With r2SCAN+rVV10, we obtain for an unsupported (101) nanosheet comprising 6 cationic layers of t-ZrO$_{2}$ (P42/nmc) (indexed with a = 3.6 Å, b = 3.6 Å, c = 5.2 Å, coverage of 2 H$_{2}$O per 45 Å² on each surface) (remark: not checked against measurements) a mean bond length in cation plane 1 from each surface, averaged over both sides of 2.131 Å, a mean bond length in cation plane 2 from each surface, averaged over both sides of 2.145 Å and a mean bond length in cation plane 3 from each surface, averaged over both sides of 2.151 Å.